- AsS2 (C2): r2SCAN + SOC ratio of electrical conductivity to relaxation time at 900 K without doping 9.1e-05 ×10¹⁸ per Ω m s
- MgCdSeS (R3m): r2SCAN+rVV10 Mg root mean square displacement (1D RMSD) at 298 K 0.124 Å, Cd root mean square displacement (1D RMSD) at 298 K 0.143 Å, Se root mean square displacement (1D RMSD) at 298 K 0.127 Å, S root mean square displacement (1D RMSD) at 298 K 0.117 Å
- CuMoO4 (P-1), at 300 K: r2SCAN median velocity of phonons carrying heat along the best-conducting direction 2.6 km s⁻¹, median τph (heat carriers, highest-κ direction) 7.1 ps
- kagome CoSn: r2SCAN highest phonon frequency ω_max 286 cm^-1, average phonon wavenumber 160 cm^-1, Debye temp. (from avg. phonon frequency) 306 K, maximum phonon gap 0 cm^-1, vibrational energy at 0 K 29.7 meV/atom, specific heat at constant volume at 298 K 0.266 J/(g K)
- CaMo2O4 (Pmmn): r2SCAN+U and HSE06 frequency of the most intense IR-active phonon 437 cm^-1, intensity of the strongest IR band 1105 km/mol, sum of infrared (IR) band intensities 4518 km/mol, highest polar longitudinal optical phonon frequency 625 cm^-1
- Ag2HgSnTe3S (Cm), T/K = 300: r2SCAN+rVV10 third-order force as a percentage of the second-order force for classical thermal displacements 26, four-phonon percentage of the total scattering rate of heat-carrying phonons 38, off-diagonal contribution to lattice thermal conductivity in percent 24
- Mo3Te4S2 (P3m1): r2SCAN+rVV10 (remark: has imaginary modes) lowest phonon frequency ω_min (imaginary shown as negative) -10 cm^-1
- CaBi2Se4 (R-3m): HSE06 clamped-ion dielectric permittivity ε(∞) 10.1, index of refraction 3.19, optical anisotropy Δn 0.574, normal-incidence reflectance below the band gap 0.273, electronic polarizability αe 35.6 Å³ per formula unit
- NiP2O7 (P21): r2SCAN+U clamped-ion dielectric permittivity ε(∞) 6.71, phonon contribution to the static permittivity 3.65, index of refraction 2.59, optical anisotropy Δn 0.711, normal-incidence reflectance below the band gap 0.196, electronic polarizability αe 17.7 Å³ per formula unit
- Ba2BiSbO6 (Fm-3m), hole-type charge carriers: r2SCAN + SOC Seebeck coefficient at 300 K and a carrier concentration of 1e+18 cm⁻³ 619 uV/K, Seebeck coefficient at 300 K and a carrier concentration of 1e+19 cm⁻³ 421 uV/K, Seebeck coefficient at 300 K and a carrier concentration of 1e+20 cm⁻³ 230 uV/K, Seebeck coefficient at 300 K and a carrier concentration of 1e+21 cm⁻³ 66 uV/K
- Zn2SiO5 (Imm2): r2SCAN E_hull 115 meV/atom, cohesive energy (E_coh) 4.60 eV/atom, theoretical density 3.65 g/cc
- CaFeSn2O6 (P42/nmc): r2SCAN+U highest phonon frequency ω_max 725 cm^-1, highest Γ-point LO phonon wavenumber 721 cm^-1, average phonon wavenumber 340 cm^-1, Debye temp. (from avg. phonon frequency) 652 K, maximum phonon gap 0 cm^-1, vibrational energy at 0 K 63.2 meV/atom
- CdSnAsP (I212121): r2SCAN+rVV10 and r2SCAN Fröhlich coupling constant α for electrons 0.059, electron polaron binding energy Ep 1.9 meV, e⁻ polaron eff. mass 0.038 m0, hole Fröhlich parameter αh 0.153, polaron binding energy for holes 4.9 meV, mean LO phonon frequency ωLO 32 meV
- BaLaCuS3 (Pnma): r2SCAN+rVV10 mean on-site interatomic force constant (IFC) for Ba 74 N/m, mean on-site interatomic force constant (IFC) for La 135 N/m, mean on-site interatomic force constant (IFC) for Cu 56 N/m, mean on-site interatomic force constant (IFC) for S 99 N/m
- Mg4MnO5 (C2/m), T/K = 600: r2SCAN+U κL,a 8.0 W m-1 K-1, κL,b 10 W m-1 K-1, κ_lat (c axis) 6.9 W m-1 K-1
- CaTe3O8 (C2/c), at 600 K: r2SCAN frequency at which the normalised accumulated lattice thermal conductivity for 100 nm crystallites reaches 50% 63 cm^-1, frequency at which the normalised accumulated lattice thermal conductivity for 100 nm crystallites reaches 90% 281 cm^-1
- KZnPO4 (Pna21): r2SCAN average electronic permittivity εel 2.49
- PrP5 (P21/m), hole-type charge carriers: r2SCAN + SOC (remark: The undoped crystal's own electrons and holes change the coefficient by 10 μV/K or more up to 10¹⁸ per cm³ at 300 K, up to 10²⁰ at 600 K and up to 10²⁰ at 900 K, and the second set's often at heavier doping and lower temperature too. Those values, of which some even have their sign reversed, hang on the gap, and on giving electrons and holes the same relaxation time. r2SCAN usually makes a gap too narrow. In the DFT code and without spin-orbit coupling, HSE06 gives these bands a gap of 0.53 eV) peak thermoelectric power factor per relaxation time at 300 K 6.1 ×10¹⁰ W/(m K² s), peak thermoelectric power factor per relaxation time at 600 K 19 ×10¹⁰ W/(m K² s), peak thermoelectric power factor per relaxation time at 900 K 30 ×10¹⁰ W/(m K² s)
- FePt2 (I4/mmm): r2SCAN (remark: has imaginary modes) lowest phonon frequency ω_min (imaginary shown as negative) -41 cm^-1, highest phonon frequency ω_max 264 cm^-1
- Ba2GaSbO (P21/m): HSE06 + SOC relaxation-time-normalized conductivity at 300 K (undoped, third-highest principal value) 4.7e-05 ×10¹⁸ per Ω m s, relaxation-time-normalized conductivity at 600 K (undoped, third-highest principal value) 0.015 ×10¹⁸ per Ω m s, relaxation-time-normalized conductivity at 900 K (undoped, third-highest principal value) 0.12 ×10¹⁸ per Ω m s
- RbFeS2 (C2/c), at 300 K: r2SCAN+rVV10 frequency at which the normalised accumulated lattice thermal conductivity for 100 nm crystallites reaches 50% 68 cm^-1, frequency at which the normalised accumulated lattice thermal conductivity for 100 nm crystallites reaches 90% 216 cm^-1
- La2FeAlO6 (R-3), at 600 K: r2SCAN+U lattice component of thermal conductivity (κl) 2.2 W m-1 K-1, κL (isotopically pure) 2.2 W m-1 K-1, lattice contribution to the thermal conductivity with 100 nm grains 2.1 W m-1 K-1, lattice contribution to the thermal diffusivity 0.65 mm²/s, ρc_v 3.35 MJ/(m³ K), mode-heat-capacity-weighted average anharmonic linewidth as a percentage of frequency 6.9
- CaFe2O4 (Cmcm): r2SCAN+U highest phonon frequency ω_max 694 cm^-1, highest Γ-point LO phonon wavenumber 683 cm^-1, average phonon wavenumber 337 cm^-1, Debye temp. (from avg. phonon frequency) 646 K, maximum phonon gap 0 cm^-1, vibrational energy at 0 K 62.7 meV/atom
- SrCaAg2As2 (P-3m1), at 300 K: r2SCAN median MFP of heat-carrying phonons 13 nm, median vg (heat carriers) 2.1 km s⁻¹, κ-weighted median phonon relaxation time 5.7 ps